Simulation summary

When NbPtRu2 in P4/mmm is calculated with LAK, the mean density of states in a window of roughly ±0.2 eV centred on E_F is 0.713 states/eV per atom and the mean Fermi velocity ⟨v_F⟩ is 4.848 10⁵ m/s. We ran DFT-HSE06 on BCSc4 in P2/m and found that its mean density of states in a window of roughly ±0.2 eV centred on E_F is 0.628 states/eV per atom. When TaPdRhAl in I4/mmm is calculated with PET-OMAD-S (machine-learned potential), the bulk modulus K is 202 GPa. When Mo3N2Zr in Amm2 is calculated with DFT-r2SCAN, the formation energy from the elements is -0.56 eV per atom. When AgAu2Cl6K3 in C2/m is calculated with HLE16, the theoretical band gap is 5.04 eV. We ran PET-OMAD-S (machine-learned potential) on BaCu2HfS4 in I222 (remark: without LO-TO splitting) and found that its highest phonon wavenumber at q = 0 (without LO–TO splitting) is 359 cm-1. When RbSe in Immm is calculated with GW (G0W0@PBEsol), the theoretical band gap is 3.15 eV. We ran DFT-PBEsol on MnCo2Ga3 in P4/mmm and found that its mean density of states in a window of roughly ±0.4 eV centred on E_F is 0.523 states/eV per atom, its degree of spin polarisation around E_F is -9.89 % and its highest spin magnetic moment among all atomic sites is 2.372 μ_B.